Computed values

crystal, case, functional, remark, result
"native oxide of molybdenum, modeled as amorphous MoO3 with 4.1 OH per nm²", "reaction MoCl5 → MoCl4* + Cl* at a full inhibitor layer of pyridine (bound by pyridine → C5H4N* + H*; 2.0 per nm²), slab cell with a surface area of 1.46 nm²", optB88-vdW//r²SCAN+rVV10, "not checked against measurements; a surface atom is drawn up, over an unknown barrier; its electronic state is in doubt; may be too low, as electrons probably enter the slab's coarsely sampled conduction band; one patch of a glass that a learned potential made", reaction energy from the separated reactants to the adsorbed products -2.51 eV
pristine Cu(111), "reaction CCTBA → Co2(CO)5(C6H10)* + CO* (CCTBA = dicobalt hexacarbonyl tert-butylacetylene) at a full inhibitor layer of aniline (bound by aniline → C6H6N* + ½ H2; 5.4 per nm²), less one molecule per cell,, slab cell with a surface area of 1.48 nm²", optB88-vdW//r²SCAN+rVV10, "not checked against measurements; a product has no bond to the surface, and might desorb; a surface atom is drawn up, over an unknown barrier", reaction energy from the separated reactants to the adsorbed products 0.85 eV
F-terminated amorphous HfO2 (6.7 F nm⁻²), "reaction F* + Hf(NEtMe)4 → NEtMe* + HfF(NEtMe)3 (Hf(NEtMe)4 = tetrakis(ethylmethylamido)hafnium), slab cell with a surface area of 1.19 nm²", optB88-vdW//r²SCAN+rVV10, not checked against measurements; one patch of a glass that a learned potential made; the slab has a lower form, "reaction energy from the separated reactants to the adsorbed products -2.44 eV; ΔE, separated reactants → separated products -0.34 eV; desorption energy E_des of the gas-phase product 2.10 eV"
"Si(100)-(2×1), with one NH2 and one H on each dimer, and every NH2 on the same side of the row", "reaction N-H* + MoCl5 → N-MoCl4* + HCl, 1.18 nm² cell", HSE06-D3(BJ)//r²SCAN+rVV10, not checked against measurements; other bonds change too; the adsorbed by-product has given its proton to another atom, reaction energy from the separated reactants to the adsorbed products -2.19 eV